LDA run on trigonal GeSi5 (space group P3m1), biaxially strained by -1.5% in the (0001) plane finished: atomic volume = 19.7 Å³/atom
r2SCAN+D3(BJ)-ATM run on tetragonal Rb2Cs2OIBr (space group I4mm) finished: static relative permittivity = 7.1
PBEsol run on Rb2Be2BrCl5 (space group Cm) finished: computed E_gap = 4.97 eV
vdW-DF run on tetragonal Sn2La4Ca2CN (space group I4/mmm) finished: formation energy per atom = -0.84 eV atom⁻¹
optPBE-vdW run on tetragonal SnIn (space group P4/mmm), +1% uniaxial deformation along [100] (remark: doubtful: the k-mesh, or the interpolation on it, may be too coarse) finished: atomic volume = 28.7 Å³/atom
r2SCAN run on La3PbO2 (space group Fmmm) finished: mean density of states in a window of roughly ±0.4 eV centred on EF = 0.413 states/eV per atom, maximum phonon frequency at Γ (simulation cell) = 365.7 cm^-1
optB86b-vdW run on trigonal Be7CdS5Se3 (space group P3m1) finished: computed E_gap = 1.93 eV
OFR2 run on orthorhombic InAuNi (space group Imma), +2% uniaxial deformation along [010] finished: mean density of states in a window of roughly ±0.2 eV centred on EF = 0.442 states/eV per atom, E_strain = 1.559 meV/atom, applied uniaxial stress (σ > 0 for tension) = 1.514 GPa
SG4 run on CuCd (space group Pnma) finished: computed E_gap = 0.00 eV
r2SCAN run on Rh3Co (space group Pm-3m) finished: total magnetic moment per atom = 0.96 μB per atom
HLE17 run on monoclinic ScK2SbS4 (space group P2/m) (remark: doubtful) finished: electron effective mass = 1.43 m0
HSE03 run on tetragonal TaGeP (space group P4/nmm) (remark: without LO-TO splitting) finished: highest phonon wavenumber at q = 0 (without LO–TO splitting) = 369 cm^-1